DFT results

compound	system	theory	remark	result
gaseous MoCpCl(CO)⁺	doublet, cation of: carbonylchloro(cyclopentadienyl)molybdenum	B2GP-PLYP-D3(BJ)//ωB97X-D3(BJ)	a ground state's spin is unsure	electronic energy of the S = 3/2 state relative to the S = 1/2 state 0.29 eV
gas-phase dissociation Zn(CH2tBu)Cl⁻ → ZnCl + CH2tBu⁻	-	ωB97M-V//ωB97X-D3(BJ)	not checked against measurements	dissociation energy at 0 K 3.25 eV